Simulation summary

At the DFT-r2SCAN level, hexagonal dipalladium silicide shows a vibrational Helmholtz free energy at 50 K of 33 meV atom⁻¹, a vibrational Helmholtz free energy at 100 K of 29 meV atom⁻¹, a vibrational Helmholtz free energy at 200 K of 10 meV atom⁻¹, a vibrational Helmholtz free energy at 298 K of -19 meV atom⁻¹, a vibrational Helmholtz free energy at 600 K of -152 meV atom⁻¹ and a vibrational Helmholtz free energy at 1000 K of -387 meV atom⁻¹.
According to DFT-r2SCAN, NdMnSbO (space group P4/nmm, no. 129) has a vibrational Helmholtz free energy at 50 K of 36 meV atom⁻¹, a vibrational Helmholtz free energy at 100 K of 32 meV atom⁻¹, a vibrational Helmholtz free energy at 200 K of 13 meV atom⁻¹, a vibrational Helmholtz free energy at 298 K of -16 meV atom⁻¹, a vibrational Helmholtz free energy at 600 K of -147 meV atom⁻¹ and a vibrational Helmholtz free energy at 1000 K of -379 meV atom⁻¹.
According to r2SCAN+rVV10, C6H7NS (space group Pc) has a vibrational Helmholtz free energy at 50 K of 218 meV atom⁻¹, a vibrational Helmholtz free energy at 100 K of 217 meV atom⁻¹, a vibrational Helmholtz free energy at 200 K of 212 meV atom⁻¹, a vibrational Helmholtz free energy at 298 K of 204 meV atom⁻¹, a vibrational Helmholtz free energy at 600 K of 162 meV atom⁻¹ and a vibrational Helmholtz free energy at 1000 K of 71 meV atom⁻¹.
According to DFT-r2SCAN, CeFe2Si2 (space group I4/mmm, no. 139) has a vibrational Helmholtz free energy at 50 K of 41 meV atom⁻¹, a vibrational Helmholtz free energy at 100 K of 38 meV atom⁻¹, a vibrational Helmholtz free energy at 200 K of 24 meV atom⁻¹, a vibrational Helmholtz free energy at 298 K of 1 meV atom⁻¹, a vibrational Helmholtz free energy at 600 K of -114 meV atom⁻¹ and a vibrational Helmholtz free energy at 1000 K of -324 meV atom⁻¹.
At the DFT-r2SCAN level, Np2Se5 (space group P42/nmc, no. 137) shows a vibrational Helmholtz free energy at 50 K of 20 meV atom⁻¹, a vibrational Helmholtz free energy at 100 K of 14 meV atom⁻¹, a vibrational Helmholtz free energy at 200 K of -12 meV atom⁻¹, a vibrational Helmholtz free energy at 298 K of -50 meV atom⁻¹, a vibrational Helmholtz free energy at 600 K of -212 meV atom⁻¹ and a vibrational Helmholtz free energy at 1000 K of -485 meV atom⁻¹.
At the DFT-r2SCAN level, BaSr2GaO4F (space group I4/mcm, no. 140) shows a vibrational Helmholtz free energy at 50 K of 48 meV atom⁻¹, a vibrational Helmholtz free energy at 100 K of 46 meV atom⁻¹, a vibrational Helmholtz free energy at 200 K of 33 meV atom⁻¹, a vibrational Helmholtz free energy at 298 K of 10 meV atom⁻¹, a vibrational Helmholtz free energy at 600 K of -99 meV atom⁻¹ and a vibrational Helmholtz free energy at 1000 K of -301 meV atom⁻¹.
At the DFT-r2SCAN level, ZrOSe (space group P213, no. 198) shows a vibrational Helmholtz free energy at 50 K of 48 meV atom⁻¹, a vibrational Helmholtz free energy at 100 K of 45 meV atom⁻¹, a vibrational Helmholtz free energy at 200 K of 33 meV atom⁻¹, a vibrational Helmholtz free energy at 298 K of 11 meV atom⁻¹, a vibrational Helmholtz free energy at 600 K of -95 meV atom⁻¹ and a vibrational Helmholtz free energy at 1000 K of -294 meV atom⁻¹.
At the r2SCAN+rVV10 level, Sr3Ca3As4P2 (space group P-62m, no. 189) shows a vibrational Helmholtz free energy at 50 K of 29 meV atom⁻¹, a vibrational Helmholtz free energy at 100 K of 25 meV atom⁻¹, a vibrational Helmholtz free energy at 200 K of 5 meV atom⁻¹, a vibrational Helmholtz free energy at 298 K of -26 meV atom⁻¹, a vibrational Helmholtz free energy at 600 K of -163 meV atom⁻¹ and a vibrational Helmholtz free energy at 1000 K of -405 meV atom⁻¹.
At the DFT-r2SCAN level, Ba2CuUO6 (space group I4/m, no. 87) shows a vibrational Helmholtz free energy at 50 K of 48 meV atom⁻¹, a vibrational Helmholtz free energy at 100 K of 45 meV atom⁻¹, a vibrational Helmholtz free energy at 200 K of 30 meV atom⁻¹, a vibrational Helmholtz free energy at 298 K of 6 meV atom⁻¹, a vibrational Helmholtz free energy at 600 K of -107 meV atom⁻¹ and a vibrational Helmholtz free energy at 1000 K of -315 meV atom⁻¹.
At the DFT-r2SCAN level, terbium scandate (space group Pnma, no. 62) shows a vibrational Helmholtz free energy at 50 K of 62 meV atom⁻¹, a vibrational Helmholtz free energy at 100 K of 60 meV atom⁻¹, a vibrational Helmholtz free energy at 200 K of 50 meV atom⁻¹, a vibrational Helmholtz free energy at 298 K of 33 meV atom⁻¹, a vibrational Helmholtz free energy at 600 K of -56 meV atom⁻¹ and a vibrational Helmholtz free energy at 1000 K of -231 meV atom⁻¹.
According to r2SCAN+rVV10, potassium thiobenzoate (space group C2/c, no. 15) has a vibrational Helmholtz free energy at 50 K of 185 meV atom⁻¹, a vibrational Helmholtz free energy at 100 K of 183 meV atom⁻¹, a vibrational Helmholtz free energy at 200 K of 176 meV atom⁻¹, a vibrational Helmholtz free energy at 298 K of 164 meV atom⁻¹, a vibrational Helmholtz free energy at 600 K of 106 meV atom⁻¹ and a vibrational Helmholtz free energy at 1000 K of -9 meV atom⁻¹.
At the DFT-r2SCAN level, L10 FeNi shows a vibrational Helmholtz free energy at 50 K of 38 meV atom⁻¹, a vibrational Helmholtz free energy at 100 K of 36 meV atom⁻¹, a vibrational Helmholtz free energy at 200 K of 23 meV atom⁻¹, a vibrational Helmholtz free energy at 298 K of -1 meV atom⁻¹, a vibrational Helmholtz free energy at 600 K of -115 meV atom⁻¹ and a vibrational Helmholtz free energy at 1000 K of -326 meV atom⁻¹.